{"compound": "tetragonal CoRhSi4", "space_group": "#123", "method": "PET-OMAD-S (machine-learned potential)", "remark": "doubtful: the cell and its end members may not have kept one structure", "energy of mixing ΔE_mix (reference states: CoSi2 and RhSi2, both in space group Fm-3m) [meV per atom]": -2.132}